| compound | method | remark | thermodynamic threshold (T = 0 K) [eV] |
|---|---|---|---|
| gas-phase dissociative ionization e⁻ + Al(OEt) → Al⁺ + OEt + 2 e⁻ | B2GP-PLYP-D3(BJ)//ωB97X-D3(BJ) | not checked against measurements; a structure keeps a stray imaginary mode | 10.92 |
| gas-phase negative ion formation via e⁻ + CBrI3 → CBrI2 + I⁻ | B2GP-PLYP-D3(BJ)//ωB97X-D3(BJ) | not checked against measurements | -1.24 |
| the gas-phase dissociative electron attachment e⁻ + IrBr(CO)3 → IrBr(CO)2⁻ + CO | B2GP-PLYP-D3(BJ)//ωB97X-D3(BJ) | not checked against measurements | -0.65 |
| gas-phase electron-impact dissociative ionization MoOBr2 + e⁻ → Br⁺ + MoOBr + 2e⁻ | B2GP-PLYP-D3(BJ)//ωB97X-D3(BJ) | not checked against measurements | 15.58 |